Calculated properties

Compound	Symmetry	System	Functional	Remark	Result
Cu2In2SeS3	C2	Gd on In's site, in the growth that favours it most	r2SCAN with HSE06 band edges	-	formation energy at the VBM for charge state 0 1.14 eV
sulvanite (Cu3S4V)	-	Cu self-interstitial (Cu_i), growth conditions most conducive to defect formation	r2SCAN with HSE06 band edges	-	formation energy at the VBM for charge state -1 2.94 eV
Mg3Nb2O8	Cmce	Nb on Mg's site, site 4a at 0 0 0, in the growth that favours it most	r2SCAN with HSE06 band edges	-	formation energy at the VBM for charge state -3 18.58 eV
Tm2Ti2O7	Fd-3m	Cl on O's site, site 48f at 0.42 0.12 0.12, in the growth that favours it most	r2SCAN with HSE06 band edges	further charges may be stable	formation energy at the VBM for charge state +1 -1.15 eV
cubic Li2O	Fm-3m	substitutional N on the O site (N_O), growth conditions most conducive to defect formation	r2SCAN with HSE06 band edges	-	formation energy at the VBM for charge state +3 0.16 eV; formation energy at the VBM for charge state +2 0.18 eV; formation energy at the VBM for charge state +1 0.23 eV
alpha-AlLiO6Si2	-	substitutional Ti on the Al site (Ti_Al), growth conditions most conducive to defect formation	r2SCAN with HSE06 band edges	-	formation energy at the VBM for charge state 0 0.21 eV
orthorhombic perovskite CaO3Ti	-	O self-interstitial (O_i), growth conditions most conducive to defect formation	r2SCAN with HSE06 band edges	By its imaginary polar vibration the perfect crystal would distort at 0 K, and these numbers are for the undistorted form	formation energy at the VBM for charge state +2 0.79 eV
monoclinic AgInMg2Se4	Cm	Se-site vacancy (V_Se), 2a site (0.41, 0, 0.78), most favorable growth conditions for the defect	r2SCAN+rVV10 with HSE06 band edges	further charges may be stable	formation energy at the VBM for charge state +1 1.32 eV
calcite-type CO3Zn	-	Zn self-interstitial (Zn_i), growth conditions most conducive to defect formation	r2SCAN with HSE06 band edges	further charges may be stable	formation energy at the VBM for charge state +1 1.30 eV
orthorhombic AlIn2N3	Cmc21	In self-interstitial (In_i), in equilibrium with the host's decomposition products	r2SCAN with HSE06 band edges	further charges may be stable	formation energy at the VBM for charge state +3 0.70 eV
tetragonal GaO6SbSr2	I4/m	Ga on the Sb site (Ga_Sb), growth conditions most conducive to defect formation	r2SCAN with HSE06 band edges	-	formation energy at the VBM for charge state +1 1.90 eV
rock-salt ScN	Fm-3m	Hf on Sc's site, in the growth that favours it most	r2SCAN with HSE06 band edges	further charges may be stable; Its formation energy is below zero at every Fermi level, so either the crystal takes up this defect in bulk, or a competing phase that would limit it isn't listed	formation energy at the VBM for charge state +1 -1.31 eV; formation energy at the VBM for charge state 0 -0.39 eV
monoclinic Ca2(C2O4)Cl2·2H2O	C2/m	substitutional S on the O site (S_O), chemical potentials from equilibrium with the compound's decomposition products, position 8j, (x, y, z) = (0.11, 0.32, 0.99)	r2SCAN with HSE06 band edges	further charges may be stable	formation energy at the VBM for charge state +2 -0.03 eV
orthorhombic F7KSc2	Cmmm	substitutional Hf on the Sc site (Hf_Sc), growth conditions most conducive to defect formation	r2SCAN with HSE06 band edges	further charges may be stable	formation energy at the VBM for charge state +1 -6.56 eV; formation energy at the VBM for charge state 0 0.26 eV; formation energy at the VBM for charge state -1 8.95 eV
FeAs4	C2221	As vacancy, site 8c at 0.22 0.48 0.7, in the growth that favours it most	r2SCAN with HSE06 band edges	-	formation energy at the VBM for charge state -3 4.78 eV
monoclinic Cd2K3O6Sb	C2/m	Sb on the Cd site (Sb_Cd), growth conditions most conducive to defect formation	r2SCAN with HSE06 band edges	further charges may be stable	formation energy at the VBM for charge state +1 -0.92 eV
tetragonal Mg2N2Zn	I4/mmm	Zn on the Mg site (Zn_Mg), in equilibrium with the host's decomposition products	r2SCAN with HSE06 band edges	-	formation energy at the VBM for charge state 0 0.56 eV
rutile O2Sn	-	substitutional Hf on the Sn site (Hf_Sn), growth conditions most conducive to defect formation	r2SCAN with HSE06 band edges	-	formation energy at the VBM for charge state 0 0.33 eV
Ba2GaGeN	P21/m	N on Ge's site, in the growth that favours it most	r2SCAN+rVV10 with HSE06 band edges	further charges may be stable	formation energy at the VBM for charge state +1 0.95 eV; formation energy at the VBM for charge state 0 1.32 eV
orthorhombic Ba2O3Sr	Immm	Ba on the Sr site (Ba_Sr), growth conditions most conducive to defect formation	r2SCAN with HSE06 band edges	-	formation energy at the VBM for charge state +1 -0.13 eV; formation energy at the VBM for charge state 0 -0.06 eV
rhombohedral BiO3Sc	R3c	substitutional Fe on the Sc site (Fe_Sc), growth conditions most conducive to defect formation	r2SCAN with HSE06 band edges	further charges may be stable	formation energy at the VBM for charge state +1 -0.98 eV; formation energy at the VBM for charge state 0 0.16 eV
orthorhombic Ba2N8Si5	Pmn21	substitutional Tb on the Ba site (Tb_Ba), 2a site (0, 0.14, 0.37), most favorable growth conditions for the defect	r2SCAN with HSE06 band edges	further charges may be stable	formation energy at the VBM for charge state +1 -1.59 eV
Ruddlesden–Popper O7Sr3Ti2	I4/mmm	Ti self-interstitial (Ti_i), growth conditions most conducive to defect formation	r2SCAN with HSE06 band edges	further charges may be stable	formation energy at the VBM for charge state +2 -3.93 eV; formation energy at the VBM for charge state +1 -0.49 eV; formation energy at the VBM for charge state 0 2.94 eV
orthorhombic HfO2	Pca21	F interstitial (F_i), growth conditions most conducive to defect formation	r2SCAN with HSE06 band edges	-	formation energy at the VBM for charge state +1 0.98 eV
triclinic O6Sb2W	P-1	W on the Sb site (W_Sb), Wyckoff position 2i (0.38, 0.92, 0.33), at the chemical potential limit that most favours the defect	r2SCAN with HSE06 band edges	further charges may be stable	formation energy at the VBM for charge state +3 -3.73 eV; formation energy at the VBM for charge state +2 -1.65 eV
beta-O3W	Pbcn	substitutional F on the O site (F_O), 8d site (0.22, 0.49, 0.01), growth conditions most favorable to the defect	r2SCAN with HSE06 band edges	further charges may be stable; Its formation energy is below zero at every Fermi level, so either the crystal takes up this defect in bulk, or a competing phase that would limit it isn't listed	formation energy at the VBM for charge state 0 -0.10 eV
orthorhombic AlBa3F9	Pnma	substitutional Ti on the Al site (Ti_Al), growth conditions most conducive to defect formation	r2SCAN with HSE06 band edges	-	formation energy at the VBM for charge state +1 -4.85 eV; formation energy at the VBM for charge state 0 0.09 eV; formation energy at the VBM for charge state -1 7.02 eV; formation energy at the VBM for charge state -2 15.03 eV; formation energy at the VBM for charge state -3 23.52 eV
K2NiF4-type O4Sr2Ti	-	substitutional Al on the Ti site (Al_Ti), growth conditions most conducive to defect formation	r2SCAN with HSE06 band edges	further charges may be stable	formation energy at the VBM for charge state 0 0.78 eV; formation energy at the VBM for charge state -1 1.64 eV
pseudowollastonite-type BaGeO3	C2/c	substitutional Al on the Ge site (Al_Ge), 4e site, x = 0, y = 0.83, z = 0.25, in the growth limit that most favours the defect	r2SCAN with HSE06 band edges	-	formation energy at the VBM for charge state 0 2.03 eV; formation energy at the VBM for charge state -1 3.53 eV
KLiYF5	P21/c	Gd on Y's site, in the growth that favours it most	r2SCAN with HSE06 band edges	-	formation energy at the VBM for charge state 0 0.11 eV
triclinic Hf3O8Zr	P1	substitutional Nb on the Hf site (Nb_Hf), 1a site (0, 0.5, 0.44), most favorable growth conditions for the defect	r2SCAN with HSE06 band edges	-	formation energy at the VBM for charge state +1 -3.44 eV; formation energy at the VBM for charge state 0 0.52 eV; formation energy at the VBM for charge state -1 4.89 eV
spinel Ge3N4	-	substitutional P on the N site (P_N), in equilibrium with the host's decomposition products	r2SCAN with HSE06 band edges	further charges may be stable	formation energy at the VBM for charge state +4 -0.09 eV; formation energy at the VBM for charge state +3 1.40 eV